Task: estimate the HSE12s result for CrZn4 (I4/m, #87).
Answer: net spin moment 0.83 μB/atom

Task: estimate the r²SCAN+rVV10 result for Ge2MnSc2(100) surface (P4/mbm, #127) (13.0 Å thick film) (remark: not the ground state).
Answer: net spin moment 0.80 μB/atom

Q: What does r²SCAN give for a (110) film of Co2PtAl3 (about 8 Å thick (on the ordered crystal's own axes), with Ga for the outermost Al)?
A: The net spin moment is 0.26 μB/atom.

Q: What does PBEsol give for Al2Co3Ti5(110) surface (P4/mmm, #123) (4.0 Å thick film)?
A: The net spin moment is 0.11 μB/atom.

Task: estimate the BEEF-vdW result for CoFeMn3NiPd2 (C2/m, #12).
Answer: net spin moment 2.17 μB/atom

Task: estimate the HSE06 result for thortveitite-type Co2O7P2(110) surface (10.0 Å thick film).
Answer: net spin moment 0.55 μB/atom

Q: What does r²SCAN give for MnPt6Ti5(001) surface (Immm, #71) (5.9 Å thick film) (remark: doubtful)?
A: The net spin moment is 0.23 μB/atom.

Task: estimate the HSE06 result for Sc5CoGa4 (P4/mmm).
Answer: net spin moment 0.08 μB/atom